Simulation summary

With r2SCAN, we obtain for orthorhombic MgTe₂O₅ in Pbcn a density ρ of 5.11 g/cm3, a signed distance to the hull of all other phases (positive above) of 10 meV per atom and an E_coh per atom of 4.16 eV/atom. With r2SCAN, we obtain for tetragonal CuAlSi₂P₄ in I4̄ a density ρ of 3.04 g/cm3, a signed distance to the hull of all other phases (positive above) of -9 meV per atom and an E_coh per atom of 4.20 eV/atom.